DFT results

According to r2SCAN+U shifted to the HSE06 gap, monoclinic strontium manganese fluoride SrMn2F6 [C2/m] has a direct optical absorption onset E_onset at 1 μm⁻¹ of 6.29 eV, a calculated absorption onset relative to the band gap of 1.46 eV, a direct optical absorption onset E_onset at 10 μm⁻¹ of 8.43 eV, a direct optical absorption coefficient α at λ = 589 nm of 0.00 per μm and an ideal PCE at 0.5 μm absorber thickness (direct transitions only) of 0.0 %.